First-principles data

crystal	system	theory	net magnetization [Bohr magnetons per atom]
WIr₃Co₂	thin (110)-oriented layer, thickness: approx. 8 Å, indexing: ordered cell, substitution: Ru for outermost Co	HISS	0.58